DFT results

At the PBEsol level, monoclinic (P21/c) Hf$_{0.5}$Zr$_{0.5}$O$_{2}$ where Al and Ga occupy 6.25% and 6.25% of the cation sites and compensating vacancies occupy 3.12% of the O sites (σ = 0, single SQS configuration, Hf$_{14}$Zr$_{14}$Al$_{2}$Ga$_{2}$O$_{62}$) shows a mean static permittivity (at fixed strain) of 18.6, a lowest principal static permittivity (at fixed strain) of 16.3, a middle principal static permittivity (at fixed strain) of 18.9 and a highest principal static permittivity (at fixed strain) of 20.6.
At the HSE06 level, La,Si-codoped polar orthorhombic (Pca2_1) Hf$_{0.5}$Zr$_{0.5}$O$_{2}$ with La on 12.5% and Si on 6.25% of the cation sites and compensating vacancies on 3.12% of the O sites (σ = 0, single SQS configuration, Hf$_{13}$Zr$_{13}$La$_{4}$Si$_{2}$O$_{62}$) (remark: the polar phase is strongly distorted) shows a mean static permittivity (at fixed strain) of 24.8, a static permittivity along the long axis a (at fixed strain) of 23.9, a static permittivity along b (at fixed strain) of 24.0 and a static permittivity along the polar axis c (at fixed strain) of 26.6.
At the HSE06 level, P42/nmc tetragonal ZrO$_{2}$:(Ga,F), Ga on 3.12% of cation sites, F on 1.56% of anion sites (σ = 0, single SQS configuration, Zr$_{31}$GaO$_{63}$F) (remark: the same calculation in r2SCAN+rVV10 missed its lab check) shows a mean static permittivity (at fixed strain) of 50.5, a lowest principal static permittivity (at fixed strain) of 18.3, a middle principal static permittivity (at fixed strain) of 62.7 and a highest principal static permittivity (at fixed strain) of 70.5.
According to LDA, the P21/c monoclinic phase of ZrO$_{2}$ with Sr dopants at 3.12% of cation sites and charge-neutralizing O vacancies at 1.56% of sites (coherent with the (001) plane of the polar phase at -2% biaxial strain, in its own most stable orientation, one SQS supercell (Zr$_{31}$SrO$_{63}$)) (remark: not checked against measurements) has a mean static permittivity (at fixed strain) of 18.7, a static permittivity normal to the film (at fixed strain, with its long axis along the film's normal and its twofold axis in the film's plane) of 15.9, a mean optical permittivity of 5.28, a lowest principal static permittivity (at fixed strain) of 15.8, a middle principal static permittivity (at fixed strain) of 19.5 and a highest principal static permittivity (at fixed strain) of 20.7.
At the PBEsol level, La,Si-codoped polar orthorhombic (Pca2_1) ZrO$_{2}$ with La on 12.5% and Si on 6.25% of the cation sites and compensating vacancies on 3.12% of the O sites (σ = 0, single SQS configuration, Zr$_{26}$La$_{4}$Si$_{2}$O$_{62}$) (remark: the polar phase is strongly distorted; linear only in small fields) shows a mean static permittivity (at fixed strain) of 34.8, a static permittivity along the long axis a (at fixed strain) of 24.1, a static permittivity along b (at fixed strain) of 34.7 and a static permittivity along the polar axis c (at fixed strain) of 45.7.
According to r²SCAN+rVV10, P42/nmc tetragonal Hf$_{0.5}$Zr$_{0.5}$O$_{2}$, Zn on 3.12% of cation sites, compensating O vacancies on 1.56% of O sites (coherent with the (111) plane of the polar phase at -2% biaxial strain, in its own most stable orientation, one SQS supercell (Zr$_{16}$Hf$_{15}$ZnO$_{63}$)) (remark: this method missed its lab check; the tetragonal cell is distorted, and is tetragonal only on average) has a mean static permittivity (at fixed strain) of 34.3, a static permittivity normal to the film (at fixed strain, with its fourfold axis at about 55° to the film's normal) of 38.3, a lowest principal static permittivity (at fixed strain) of 18.0, a middle principal static permittivity (at fixed strain) of 37.1 and a highest principal static permittivity (at fixed strain) of 47.9.
According to PBEsol, perovskite-type SrTiO$_{3}$ in which tin replaces 1 of the titanium atoms in 8 formula units (stress-free, space group R3, pseudocubic axes a ≤ b ≤ c, single domain at 0 K and fixed strain) (remark: the same calculation in r2SCAN+rVV10 missed its lab check; the cell is polar, so this may be a frozen ferroelectric's response; omits the quantum motion that keeps real SrTiO3 non-polar) has a mean static permittivity of 117, a static permittivity along a of 117, a static permittivity along b of 117 and a static permittivity along c of 117.
At the r²SCAN+rVV10 level, tetragonal (P42/nmc) Hf0.5Zr0.5O2 with Ga on 6.25% of the cation sites and F on 3.12% of the anion sites (stress-free, one quasi-random Hf15Zr15Ga2O62F2 cell) (remark: this method missed its lab check; the tetragonal cell is distorted, and is tetragonal only on average; the cell is held, and may deform if free) shows a mean static permittivity (at fixed strain) of 53.9, a lowest principal static permittivity (at fixed strain) of 18.5, a middle principal static permittivity (at fixed strain) of 53.5 and a highest principal static permittivity (at fixed strain) of 89.7.
According to LDA, monoclinic (P21/c) ZrO$_{2}$ where Y and Ge occupy 12.5% and 6.25% of the cation sites and compensating vacancies occupy 3.12% of the O sites (σ = 0, single SQS configuration, Zr$_{26}$Y$_{4}$Ge$_{2}$O$_{62}$) has a mean static permittivity (at fixed strain) of 18.3, a lowest principal static permittivity (at fixed strain) of 16.2, a middle principal static permittivity (at fixed strain) of 18.7 and a highest principal static permittivity (at fixed strain) of 20.1.
At the r²SCAN+rVV10 with PBEsol's Born charges and ε∞ level, rutile-type TiO$_{2}$ ((111) epilayer with 50% of the coherency strain for RuO$_{2}$, C2/m structure, axes of the rutile prototype with a ≤ b, monodomain at 0 K, mechanically clamped) (remark: this method missed its lab check; its symmetry isn't settled; undoped rutile TiO2 comes out much too soft) shows a mean static permittivity of 248, a static permittivity normal to the film of 290, a static permittivity along a of 188, a static permittivity along b of 188 and a static permittivity along c of 368.
According to r²SCAN+rVV10, the P21/c monoclinic phase of Hf$_{0.5}$Zr$_{0.5}$O$_{2}$ with Sr dopants at 3.12% of cation sites and charge-neutralizing O vacancies at 1.56% of sites (coherent with the (001) plane of the polar phase at -2% biaxial strain, in its own most stable orientation, one SQS supercell (Zr$_{16}$Hf$_{15}$SrO$_{63}$)) (remark: not checked against measurements) has a mean static permittivity (at fixed strain) of 17.8, a static permittivity normal to the film (at fixed strain, with its long axis along the film's normal and its twofold axis in the film's plane) of 15.5, a mean optical permittivity of 4.72, a lowest principal static permittivity (at fixed strain) of 15.1, a middle principal static permittivity (at fixed strain) of 18.8 and a highest principal static permittivity (at fixed strain) of 19.5.
At the LDA level, O-deficient orthorhombic Pca2_1 HfO$_{2}$ with uncompensated vacancies on 4.69% of the O sites (fully relaxed Hf$_{32}$O$_{61}$ supercell) (remark: not checked against measurements) shows a mean static permittivity (at fixed strain) of 21.7, a mean optical permittivity of 5.88, a static permittivity along the long axis a (at fixed strain) of 19.9, a static permittivity along b (at fixed strain) of 23.9 and a static permittivity along the polar axis c (at fixed strain) of 21.3.
At the HSE06 level, polar orthorhombic (Pca21) HfO2 with Lu on 6.25% of the cation sites and compensating vacancies on 1.56% of the O sites (stress-free, one quasi-random Hf30Lu2O63 cell) shows a mean static permittivity (at fixed strain) of 20.7, a static permittivity along the long axis a (at fixed strain) of 18.2, a static permittivity along b (at fixed strain) of 21.9 and a static permittivity along the polar axis c (at fixed strain) of 21.8.
At the r²SCAN+rVV10 level, monoclinic (P21/c) Hf0.5Zr0.5O2 with Mg on 6.25% of the cation sites and compensating vacancies on 3.12% of the O sites (clamped to the polar phase's (111) plane at 0% biaxial strain, in its own lowest orientation, one quasi-random Hf15Zr15Mg2O62 cell) (remark: not checked against measurements; the monoclinic phase is strongly distorted) shows a mean static permittivity (at fixed strain) of 28.6, a static permittivity normal to the film (at fixed strain, with its long axis at about 55° to the film's normal, its twofold axis at about 55° to the film's normal and the normal within its acute angle) of 24.9, a mean optical permittivity of 4.62, a lowest principal static permittivity (at fixed strain) of 17.8, a middle principal static permittivity (at fixed strain) of 26.0 and a highest principal static permittivity (at fixed strain) of 42.1.
At the PBEsol level, monoclinic (P21/c) HfO$_{2}$ where La occupies 6.25% of the cation sites and F occupies 3.12% of the anion sites (σ = 0, single SQS configuration, Hf$_{30}$La$_{2}$O$_{62}$F$_{2}$) shows a mean static permittivity (at fixed strain) of 18.9, a lowest principal static permittivity (at fixed strain) of 15.9, a middle principal static permittivity (at fixed strain) of 19.5 and a highest principal static permittivity (at fixed strain) of 21.5.
According to HSE06, Lu/Ta co-substituted Pca2₁ HfO$_{2}$ (Lu on 3.12% of cation sites, Ta on 3.12% of cation sites) (σ = 0, single SQS configuration, Hf$_{30}$LuTaO$_{64}$) has a mean static permittivity (at fixed strain) of 21.1, a static permittivity along the long axis a (at fixed strain) of 18.6, a static permittivity along b (at fixed strain) of 22.9 and a static permittivity along the polar axis c (at fixed strain) of 21.7.
At the LDA level, Ti-alloyed polar Pca2₁ ZrO$_{2}$ with Ti on 25% of cation sites (σ = 0, single SQS configuration, Zr$_{24}$Ti$_{8}$O$_{64}$) shows a mean static permittivity (at fixed strain) of 32.5, a static permittivity along the long axis a (at fixed strain) of 27.4, a static permittivity along b (at fixed strain) of 37.2 and a static permittivity along the polar axis c (at fixed strain) of 32.7.
According to HSE06, Ge-doped monoclinic ZrO$_{2}$ (P21/c) with 18.8% of cation sites substituted (σ = 0, single SQS configuration, Zr$_{26}$Ge$_{6}$O$_{64}$) (remark: the monoclinic phase is strongly distorted) has a mean static permittivity (at fixed strain) of 18.9, a lowest principal static permittivity (at fixed strain) of 15.5, a middle principal static permittivity (at fixed strain) of 18.5 and a highest principal static permittivity (at fixed strain) of 22.7.
At the LDA level, perovskite-type SrTiO$_{3}$ in which calcium replaces 4 of the strontium atoms in 8 formula units (one quasi-random cell, stress-free, space group Pmm2, pseudocubic axes a ≤ b ≤ c, single domain at 0 K and fixed strain) (remark: the same calculation in r2SCAN+rVV10 missed its lab check; the perovskite cell's tilts and polarity may come from its cation order; a very soft mode makes the permittivity uncertain along one axis; the cell is polar, so this may be a frozen ferroelectric's response; omits the quantum motion that keeps real SrTiO3 non-polar) shows a mean static permittivity of 163, a static permittivity along a of 106, a static permittivity along b of 341 and a static permittivity along c of 42.2.
At the r2SCAN level, Ti-doped monoclinic Hf$_{0.5}$Zr$_{0.5}$O$_{2}$ (P21/c) with 18.8% of cation sites substituted (σ = 0, single SQS configuration, Hf$_{13}$Zr$_{13}$Ti$_{6}$O$_{64}$) shows a mean static permittivity (at fixed strain) of 21.9, a lowest principal static permittivity (at fixed strain) of 16.9, a middle principal static permittivity (at fixed strain) of 22.4 and a highest principal static permittivity (at fixed strain) of 26.6.
According to PBEsol, rock-salt-structured MgO with Mg-site Be substitution (1 in 16 f.u.) ((001) film at +2% biaxial strain, space group Cm, pseudocubic axes a ≤ b, single domain at 0 K and fixed strain) (remark: the same calculation in r2SCAN+rVV10 missed its lab check; r2SCAN+rVV10 misses the rise in permittivity seen in real (Be,Mg)O films) has a mean static permittivity of 11.5, a static permittivity normal to the film of 9.09, a static permittivity along a of 12.7, a static permittivity along b of 12.7 and a static permittivity along c of 9.10.
According to LDA, the P21/c monoclinic phase of HfO$_{2}$ with Er dopants at 6.25% of cation sites and charge-neutralizing O vacancies at 1.56% of sites (coherent with the (001) plane of the polar phase at -2% biaxial strain, in its own most stable orientation, one SQS supercell (Hf$_{30}$Er$_{2}$O$_{63}$)) (remark: not checked against measurements) has a mean static permittivity (at fixed strain) of 16.4, a static permittivity normal to the film (at fixed strain, with its long axis along the film's normal and its twofold axis in the film's plane) of 14.3, a mean optical permittivity of 4.95, a lowest principal static permittivity (at fixed strain) of 14.0, a middle principal static permittivity (at fixed strain) of 17.1 and a highest principal static permittivity (at fixed strain) of 18.0.
According to r²SCAN+rVV10 with PBEsol's Born charges and ε∞, perovskite-type SrTiO$_{3}$ ((001) film clamped to the lattice of BaSnO3, space group Ima2, pseudocubic axes a ≤ b, single domain at 0 K and fixed strain) (remark: this method missed its lab check; the cell is polar, so this may be a frozen ferroelectric's response; omits the quantum motion that keeps real SrTiO3 non-polar) has a mean static permittivity of 30.4, a static permittivity normal to the film of 35.3, a static permittivity along a of 27.8, a static permittivity along b of 27.9 and a static permittivity along c of 35.3.
According to PBEsol, a rutile cell of 8 TiO$_{2}$ formula units with 2 Ti replaced with Sc and 1 O atom removed (lowest-energy ordering sampled, (001) thin film, biaxial misfit strain of -2%, Imm2 structure, undistorted rutile axes labeled so that a ≤ b, clamped single domain at 0 K) (remark: the same calculation in r2SCAN+rVV10 missed its lab check; undoped rutile TiO2 comes out much too soft) has a mean static permittivity of 38.4, a static permittivity normal to the film of 44.3, a static permittivity along a of 35.5, a static permittivity along b of 35.5 and a static permittivity along c of 44.3.
At the r²SCAN+rVV10 level, P42/nmc tetragonal ZrO$_{2}$, Sc on 6.25% of cation sites, compensating O vacancies on 1.56% of O sites (coherent with the (001) plane of the polar phase at +1% biaxial strain, in its own most stable orientation, one SQS supercell (Zr$_{30}$Sc$_{2}$O$_{63}$)) (remark: this method missed its lab check; functionals disagree widely) shows a mean static permittivity (at fixed strain) of 64.5, a static permittivity normal to the film (at fixed strain, with its fourfold axis in the film's plane) of 79.7, a lowest principal static permittivity (at fixed strain) of 18.7, a middle principal static permittivity (at fixed strain) of 75.5 and a highest principal static permittivity (at fixed strain) of 99.3.
At the HSE06 level, polar orthorhombic (Pca21) HfO2 with Si on 6.25% of the cation sites and uncompensated vacancies on 1.56% of the O sites (stress-free, one quasi-random Hf30Si2O63 cell) (remark: not checked against measurements) shows a mean static permittivity (at fixed strain) of 22.5, a mean optical permittivity of 4.48, a static permittivity along the long axis a (at fixed strain) of 18.4, a static permittivity along b (at fixed strain) of 24.5 and a static permittivity along the polar axis c (at fixed strain) of 24.5.
According to PBEsol, ZrO$_{2}$ in the tetragonal P42/nmc phase with 9.38% titanium substitution on the cation sublattice (σ = 0, single SQS configuration, Zr$_{29}$Ti$_{3}$O$_{64}$) (remark: the same calculation in r2SCAN+rVV10 missed its lab check; the cell is held, and may deform if free) has a mean static permittivity (at fixed strain) of 55.5, a lowest principal static permittivity (at fixed strain) of 20.4, a middle principal static permittivity (at fixed strain) of 71.5 and a highest principal static permittivity (at fixed strain) of 74.5.
At the LDA level, Hf$_{0.5}$Zr$_{0.5}$O$_{2}$ in the tetragonal P42/nmc phase with 6.25% silicon substitution on the cation sublattice (coherent with the (001) plane of the polar phase at +2% biaxial strain, in its own most stable orientation, one SQS supercell (Hf$_{15}$Zr$_{15}$Si$_{2}$O$_{64}$)) (remark: the same calculation in r2SCAN+rVV10 missed its lab check; the tetragonal cell is distorted, and is tetragonal only on average) shows a mean static permittivity (at fixed strain) of 23.2, a static permittivity normal to the film (at fixed strain, with its fourfold axis in the film's plane) of 25.8, a lowest principal static permittivity (at fixed strain) of 19.1, a middle principal static permittivity (at fixed strain) of 23.9 and a highest principal static permittivity (at fixed strain) of 26.4.
According to r2SCAN, Ce-alloyed polar Pca2₁ Hf$_{0.5}$Zr$_{0.5}$O$_{2}$ with Ce on 12.5% of cation sites ((001) film, ε$_{xx}$ = ε$_{yy}$ = 0%, single SQS cell (Hf$_{14}$Zr$_{14}$Ce$_{4}$O$_{64}$)) (remark: not checked against measurements) has a mean static permittivity (at fixed strain) of 26.3, a static permittivity normal to the film (at fixed strain) of 28.5, a mean optical permittivity of 5.15, a static permittivity along the long axis a (at fixed strain) of 22.6, a static permittivity along b (at fixed strain) of 27.9 and a static permittivity along the polar axis c (at fixed strain) of 28.5.
According to r²SCAN+rVV10, monoclinic (P21/c) ZrO2 with N on 3.12% of the anion sites and compensating vacancies on 1.56% of the O sites (clamped to the polar phase's (001) plane at +2% biaxial strain, in its own lowest orientation, Zr32O61N2 cell) (remark: not checked against measurements) has a mean static permittivity (at fixed strain) of 19.6, a static permittivity normal to the film (at fixed strain, with its long axis in the film's plane and its twofold axis in the film's plane) of 21.7, a mean optical permittivity of 4.94, a lowest principal static permittivity (at fixed strain) of 16.9, a middle principal static permittivity (at fixed strain) of 20.3 and a highest principal static permittivity (at fixed strain) of 21.7.
At the r2SCAN level, ZrO$_{2}$ in the tetragonal P42/nmc phase with 18.8% tin substitution on the cation sublattice (σ = 0, single SQS configuration, Zr$_{26}$Sn$_{6}$O$_{64}$) (remark: the same calculation in r2SCAN+rVV10 missed its lab check; the tetragonal cell is distorted, and is tetragonal only on average) shows a mean static permittivity (at fixed strain) of 56.8, a lowest principal static permittivity (at fixed strain) of 18.3, a middle principal static permittivity (at fixed strain) of 70.4 and a highest principal static permittivity (at fixed strain) of 81.6.
According to r2SCAN, monoclinic (P21/c) Hf0.5Zr0.5O2 with Sc on 6.25% of the cation sites and compensating vacancies on 1.56% of the O sites (clamped to the polar phase's (111) plane at +2% biaxial strain, in its own lowest orientation, one quasi-random Hf15Zr15Sc2O63 cell) (remark: not checked against measurements) has a mean static permittivity (at fixed strain) of 19.8, a static permittivity normal to the film (at fixed strain, with its long axis at about 55° to the film's normal, its twofold axis at about 55° to the film's normal and the normal within its obtuse angle) of 20.2, a mean optical permittivity of 4.80, a lowest principal static permittivity (at fixed strain) of 16.7, a middle principal static permittivity (at fixed strain) of 20.7 and a highest principal static permittivity (at fixed strain) of 21.9.